Simulation summary

Compound; System; Theory; Remark; Initial-state chemical shift of the O 1s binding energy from its mean in the defect-free film [eV]; Initial-state O 1s core-level binding energy shift relative to the same atom in the defect-free structure [eV]
non-crystalline InGaZnO4; "O atom (bonded to 2 In, 1 Ga and 1 Zn; 2.75 Å from the defect) at an O vacancy holding two H (charge +2; as one H on metal and a hydroxyl; the missing O was bonded to 3 In; nearest metals In at 2.0 Å, In at 2.1 Å, In at 2.3 Å, Zn at 3.1 Å and In at 3.2 Å)"; r2SCAN; "not checked against measurements; a learned potential made the glass; without the cell's charged background, about 0.2 eV higher per unit of positive charge; with the core hole its sign may differ"; 0.35; 0.00
non-crystalline In2O3; "O atom (bonded to 3 In; 3.47 Å from the defect) at interstitial H (charge -1; as a hydroxyl; nearest metals In at 2.6 Å, In at 2.7 Å, In at 2.7 Å, In at 2.8 Å and In at 2.9 Å)"; r2SCAN; "not checked against measurements; a learned potential made the glass; it may ionize in a larger cell; metals trap two of the electrons, and in HSE06 such forms are almost never as stable as charge +1; without the cell's charged background, about 0.2 eV higher per unit of positive charge; with the core hole its sign may differ"; -0.69; 0.07